Computed values

formula & symmetry & system & method & remark & mean electron effective mass [electron masses] \\
\hline
C18H8B2N4O4 & P-1 & P = 3 GPa & HSE06+D3(BJ) & - & 2.03 \\
C7H8S & P21 & P = 4 GPa & rVV10 & doubtful & 1.15 \\
CuNCO & P21/m & +0.75% (001) biaxial strain & HSE06+D3 & - & 2.69 \\
SbTlF6 & R-3 & - & AM05 & - & 1.37 \\
C7H8O & P21 & - & rVV10 & - & 1.78 \\
sodium niobium sulfide (NaNbS2) & P-6m2 & -2% (0001) biaxial strain & hybrid DFT (HSE06) & - & 0.47 \\
C3H9Br2IS & C2/c & - & BEEF-vdW & doubtful & 3.66 \\
diyttrium triselenide & P-3m1 & +2.25% [1-100]/[0001] shear strain & DFT-PBEsol & doubtful & 0.37 \\